Simulation summary

non-crystalline SiO2 carrying 4.1 OH per nm² of surface, Mg atom (bonded to 6 C, and to 2 O of the surface) of intact adsorbed MgCp2, adsorption density 0.69 nm⁻² by r2SCAN+rVV10 (remark: one small patch, and a learned potential made the glass; the surface is metastable, as it has a lower form; partly dissociated, with a bond stretched by over 18%) -> smallest bonded Mg–C distance 2.36 Å, largest bonded Mg–C distance 2.40 Å, shortest adsorbate–surface Mg–O distance 2.04 Å, Mg-O bond length to surface (max) 2.10 Å, height relative to the topmost heavy atom of the surface before adsorption 0.4 Å
bare Cu(111) slab, Mg atom (in C5H5Mg; bonded to 5 C, and to 3 Cu of the surface) of reacted MgCp2 (split into C5H5Mg (on Cu) and C5H5 (on Cu)), adsorption density 1.14 nm⁻² by r2SCAN+rVV10 (remark: other products may be lower) -> smallest bonded Mg–C distance 2.33 Å, largest bonded Mg–C distance 2.34 Å, shortest adsorbate–surface Mg–Cu distance 2.61 Å, Mg-Cu bond length to surface (max) 2.69 Å, height relative to the topmost heavy atom of the surface before adsorption 2.2 Å